{"formula": "Si (silicon)", "case": "interstitial Ti, charge +2, spin 1, about C3v symmetry, nucleus: Si with 4 Si at 2.35 to 2.36 Å, 4.51 Å from the atom with the most spin, mean of 6 alike", "xc": "hybrid DFT (HSE06)", "remark": "the isotropic part lacks core polarization", "isotropic ²⁹Si hyperfine coupling a [MHz]": -3.19, "axial ²⁹Si hyperfine coupling b (A∥ = a + 2b) [MHz]": -0.21}